We ran SG4 on Rb2CsNbSe4 (I-42m) and found that its electron effective mass is 1.09 m_0.

When Ga2GeS (I-42d) (at 4 GPa) is calculated with GGA-PBEsol, the mean atomic volume is 20.7 A^3/atom.

When ordered In0.5Al0.5Sb (P-4m2) ((001) plane strained biaxially by +0.8%) is calculated with PET-MAD-S 1.6+D3(BJ) (machine-learned potential) (remark: without LO-TO splitting), the highest optical phonon frequency at Γ is 319 cm^-1.

We ran HSE06 hybrid DFT on Sr2SnF8 (C2/m) and found that its calculated smallest direct gap is 6.930 eV.

When Ni9Ga2Ge (P-3m1) is calculated with HISS, the calculated energy band gap is 0.00 eV.

We ran HSE06 hybrid DFT on Ca2Pb3O8 (C2/m) (P = 15 GPa) and found that its calculated energy band gap is 2.86 eV.

When NbV2CN2 (Amm2) is calculated with SevenNet-0 (machine-learned potential), the lowest Γ-point phonon frequency excluding acoustic modes (imaginary reported as negative) is 84.06 cm^-1.

We ran DSH on Rb2YSbTe4 (P2/m) and found that its calculated energy band gap is 1.94 eV.

We ran HSE06 hybrid DFT on CoCu2SiSe4 (I-42m) (remark: not the ground state) and found that its ΔE_f is -0.53 eV per atom.

We ran HSE06 hybrid DFT on Ag7In (Fm-3m) and found that its ΔE_f is -0.04 eV per atom.

When MgZnS2 (I-42d) (+2% uniaxial strain along [110]) is calculated with GGA-PBEsol, the mean atomic volume is 21.0 A^3/atom.

When ordered Zr0.5Ti0.5As (R-3m) is calculated with OFR2, the ΔE_f is -1.06 eV per atom.

When VGe (P213) (on the lattice of RuGe) is calculated with r2SCAN meta-GGA (remark: without LO-TO splitting), the highest optical phonon frequency at Γ is 331 cm^-1.

We ran HSE06 hybrid DFT on Zr3In (Pmmm) (remark: without LO-TO splitting) and found that its highest optical phonon frequency at Γ is 180 cm^-1.

When Mg3Zn3S4Se2 (P3m1) is calculated with TASK, the directional harmonic mean hole mass ⟨1/m_h*⟩⁻¹ is 0.524 m_0.

When FeNi2Ge (Fm-3m) is calculated with HSEsol, the bulk modulus is 204 GPa.

We ran r2SCAN meta-GGA on ordered Cd0.8Mg0.2S0.2Te0.8 (R3m) and found that its directional harmonic mean hole mass ⟨1/m_h*⟩⁻¹ is 0.296 m_0.

When Zr4V2C3 (P31m) (fixed Nb4V2C3 cell) is calculated with optB88-vdW, the electronic DOS in a window of about ±0.2 eV centered on the Fermi energy is 0.738 states/eV per atom.

We ran GGA-PBEsol on BaSr2Mg (Fm-3m) (remark: without LO-TO splitting) and found that its highest optical phonon frequency at Γ is 120 cm^-1.

We ran PET-OMAD-S (machine-learned potential) on Si2S3O (C2) and found that its average lattice thermal conductivity at 300 K is 9.561 W/(m·K) and its directionally averaged lattice thermal conductivity at 300 K without isotope scattering is 9.661 W/(m·K).

When RbCa2Cl5 (Immm) (P = 3 GPa) is calculated with r²SCAN+D3(BJ), the lowest Γ-point phonon frequency excluding acoustic modes (imaginary reported as negative) is 72.50 cm^-1, the mean electronic dielectric constant ε_∞ is 2.922 and the directionally averaged long-wavelength refractive index is 1.710.

We ran HSE06 hybrid DFT on BaCO3 (Ama2) and found that its ΔE_f is -2.33 eV per atom. As measured, BaCO3 (witherite, Pnma) has a formation enthalpy of -1219 kJ/mol (298 K).

When W4Rh (I4/m) is calculated with GGA-PBEsol, the mean atomic volume is 15.4 A^3/atom.

We ran rVV10 on ZrMoSe3Te (P3m1) and found that its bulk modulus is 37 GPa.